Simulation summary

Crystal & Symmetry & System & Functional & Remark & Result \\
\hline
FeAl6 & Cmcm, No. 63 & dilute-limit Zr incorporation & r²SCAN & it replaces Al; with a chemical potential of 0.0 eV for the replaced atom & enthalpy of solution from the pure element -0.77 eV \\
TaRu7 (10-11) surface & P-6m2, No. 187 & terminated by 2 Ru over 2 Ru and TaRu and, on the other side, terminated by 2 Ru over TaRu & r²SCAN & - & mean surface energy γ 3.07 J/m²; mean surface stress (f_xx + f_yy)/2 (tension positive) 3.6 N/m \\
La2Mg4RhIr (100) surface & Amm2, No. 38 & terminated by a half layer of Mg over Mg and LaIr and, on the other side, terminated by a half layer of Mg over LaRh & r²SCAN & - & mean surface energy γ 0.97 J/m²; mean surface stress (f_xx + f_yy)/2 (tension positive) 0.9 N/m \\
Sr2BiScO6 & P21/c, No. 14 & N_{O} center, reduced coordinates (0.33, 0.21, 0.04), position 4e & r²SCAN with HSE06 band edges & - & transition level ε(2+/3+) measured from the VBM 1.11 eV; transition level ε(2+/3+) measured down from the CBM 2.60 eV; transition level ε(−/0) measured from the VBM 2.26 eV; transition level ε(−/0) measured down from the CBM 1.45 eV \\
In0.5Ga0.5Se & P63/mmc & random alloy & r²SCAN+rVV10 & - & mixing enthalpy 13.9 meV/atom; regular-solution interaction parameter 0.111 eV per shared site; ρ_calc 5.25 g/cc; excess volume over the linear Vegard interpolation between end members 0.3 % \\
cubic HoH2 (110) surface & - & terminated by a half layer of HoH2 over HoH2 & r²SCAN & - & specific surface energy 1.19 J/m² \\
wurtz-stannite Cu$_{2}$ZnSiS$_{4}$ & - & Tm at the Cu position & r²SCAN with HSE06 band edges & 4f levels left out & transition level ε(0/2+) measured from the VBM 1.59 eV; transition level ε(0/2+) measured down from the CBM 1.08 eV; transition level ε(2−/0) measured from the VBM 2.54 eV; transition level ε(2−/0) measured down from the CBM 0.13 eV \\
V3AsTe3 (11-20) surface & P63/m, No. 176 & terminated by Te over Te, VTe and V, from the bulk band edges & HSE & - & conduction band minimum below the vacuum level 5.23 eV \\
Y2O2Te & I4/mmm & Zr on Y's site & r²SCAN with HSE06 band edges & further charges may be stable & transition level ε(0/+) measured from the VBM 1.37 eV; transition level ε(0/+) measured down from the CBM 0.28 eV \\
Sr5As4 (001) surface & Cmce, No. 64 & terminated by 2 Sr over As & r²SCAN+rVV10 & - & isotropic surface stress f (tensile positive) 0.1 N/m \\
M'-YTaO4 & P2/c & Tb on Y's site, in the growth that favours it most & r²SCAN with HSE06 band edges & - & formation energy (E_F = E_g/2) 0.05 eV \\
Li4GeO4 & Cmcm & Fe on Li's site, site 8g at 0.15 0.27 0.25, in the growth that favours it most & r²SCAN with HSE06 band edges & - & charge-state -3 formation energy (E_F at the VB maximum) 20.85 eV \\
HfSiO4 & I41/amd, No. 141 & Ti_{Hf}–V_{O} pair & HSE & - & total magnetization for charge state q = +2 0 μ_B; total magnetization for charge state q = +1 1 μ_B; total magnetization for charge state q = 0 0 μ_B; total magnetization for charge state q = -1 1 μ_B; total magnetization for charge state q = -2 2 μ_B \\
Pr4N2Te3 (101) surface & Pnma, No. 62 & terminated by 2 Te over Te & r²SCAN+rVV10 & - & specific surface energy 0.63 J/m² \\
α-Pt2Si & - & dilute-limit Ir incorporation & r²SCAN & it replaces Pt; with a chemical potential of -0.92 eV for the replaced atom & enthalpy of solution from the pure element -0.89 eV \\
PbNiF6 (0001) surface & R-3, No. 148 & terminated by a half layer of Ni over 3 F, from the bulk band edges & HSE & - & ionisation energy 10.12 eV \\